Calculated properties

According to rMGGAC, Na₂AgCl₃ in Immm ((001)-plane biaxial strain: +1%) has a calculated min. direct gap of 3.871 eV.
According to DFT (LDA), BaSr₅O₆ in P6̄2m has an E_f of -3.01 eV atom⁻¹.
According to DFT-PBEsol, CdGa₂Se₄ (cadmium gallium selenide) in P4̄2m has a lowest zone-centre optic mode frequency (negative when imaginary) of 57.42 cm^-1.
According to DFT-PBEsol, SrHSI in P6₃mc (same cell size and shape as SrHSBr) (remark: doubtful: it relaxed to a cell whose proportions differ from the given one's by over 8%; without LO-TO splitting) has a highest phonon wavenumber at q = 0 (without LO–TO splitting) of 2586 cm^-1.